L11-ordered AuCu by r²SCAN+SOC → density of states within about 0.2 eV of the Fermi level 0.299 states/eV per atom, mean Fermi velocity 11.16 10⁵ m/s
Zr3N2 in R-3c by DFT-LDA → density of states within about 0.2 eV of the Fermi level 0.446 states/eV per atom
BaAuSn3 in I4mm, (100) surface, 5.0 Å film by r2SCAN meta-GGA → density of states within about 0.2 eV of the Fermi level 0.644 states/eV per atom
hexagonal HfCu2(11-20) in P6/mmm, 12.7 Å film by HSE06 hybrid DFT → density of states within about 0.2 eV of the Fermi level 0.452 states/eV per atom
cubic MgAgCuIn in F-43m by GGA-PBEsol → density of states within about 0.2 eV of the Fermi level 0.206 states/eV per atom, mean Fermi velocity 13.67 10⁵ m/s, shear modulus (Hill average) 27.36 GPa, Young's modulus (Hill average) 74.39 GPa, elastic constant C11 98.77 GPa, elastic constant C12 82.96 GPa
hexagonal NbCu2(10-10) in P6_3/mmc, 8.4 Å film by GGA-PBEsol → density of states within about 0.2 eV of the Fermi level 1.094 states/eV per atom
monoclinic RhAg2F8(100) in C2/m, 14.5 Å film by HSE06 hybrid DFT (remark: doubtful: the cells may be in different spin or electronic states, so their differences needn't come from the stated change) → density of states within about 0.2 eV of the Fermi level 0.108 states/eV per atom, spin polarisation near the Fermi level -70.13 %
Sc4RhGa3, (110) film, about 9 Å thick by GGA-PBEsol → density of states within about 0.2 eV of the Fermi level 0.710 states/eV per atom
trigonal HfZrC(11-20) in P3m1, 4.9 Å film by v2-sregTM → density of states within about 0.2 eV of the Fermi level 1.053 states/eV per atom
Sc2NiAl4Si2, (001) film, about 9 Å thick (on the ordered crystal's own axes), with Lu for the outermost Sc by GGA-PBEsol → density of states within about 0.2 eV of the Fermi level 0.550 states/eV per atom
Ti2NiAl in I4/mmm, (100) surface, 10.3 Å film by r2SCAN meta-GGA → density of states within about 0.2 eV of the Fermi level 0.983 states/eV per atom
orthorhombic YGeBi(001) in Cmcm, 12.4 Å film by vdW-DF3-opt2 → density of states within about 0.2 eV of the Fermi level 0.517 states/eV per atom
tetragonal Ti4Co5Ag(110) in P4/mmm, 8.4 Å film by r2SCAN meta-GGA → density of states within about 0.2 eV of the Fermi level 0.678 states/eV per atom
rhombohedral RaRhF6(11-20) in R-3m, 7.6 Å film by GGA-PBEsol → density of states within about 0.2 eV of the Fermi level 0.916 states/eV per atom, spin polarisation near the Fermi level -97.39 %, largest spin moment on one atom 0.576 μB
tetragonal Fe4Pt4Ni in I4/mmm by r2SCAN meta-GGA → density of states within about 0.2 eV of the Fermi level 0.750 states/eV per atom, spin polarisation near the Fermi level -62.08 %, elastic constant C11 205.3 GPa, elastic constant C12 259.1 GPa, elastic constant C13 182.0 GPa, elastic constant C33 238.6 GPa
Pd8Te, (110) film, about 12 Å thick by vdW-DF2 → density of states within about 0.2 eV of the Fermi level 1.069 states/eV per atom